DFT results

[HSE06] AgBiO2 (P2_1/m) (remark: doubtful: it includes the strain energy of another functional's geometry): ΔE (vs. C2/m phase) = -16.93 meV atom⁻¹
[PET-OMAD-S (machine-learned potential)] Ga2O3 (P63/mmc): ΔE (vs. C2/m phase) = 67.69 meV atom⁻¹
[HSE06] gallium niobate (Pnc2) (remark: doubtful: it includes the strain energy of another functional's geometry): ΔE (vs. C2/m phase) = 46.88 meV atom⁻¹
[B3PW91] AlNbO4 (I41md) (remark: doubtful: it includes the strain energy of another functional's geometry): ΔE (vs. C2/m phase) = 79.50 meV atom⁻¹
[HSE06] corundum-type indium(III) sulfide (remark: doubtful: it includes the strain energy of another functional's geometry): ΔE (vs. C2/m phase) = -7.12 meV atom⁻¹
[r²SCAN] CsBeAs (P-6m2): ΔE (vs. C2/m phase) = 115.0 meV atom⁻¹
[vdW-DF-C09] AgBO2 (C2/c) (remark: doubtful: it includes the strain energy of another functional's geometry): ΔE (vs. C2/m phase) = -4.57 meV atom⁻¹
[vdW-DF3-opt2] WAlO4 (P2_1/c) (remark: doubtful: it includes the strain energy of another functional's geometry): ΔE (vs. C2/m phase) = 126.5 meV atom⁻¹
[HSE06] molybdenum diarsenide (Cmc2_1) (remark: doubtful: it includes the strain energy of another functional's geometry): ΔE (vs. C2/m phase) = 18.96 meV atom⁻¹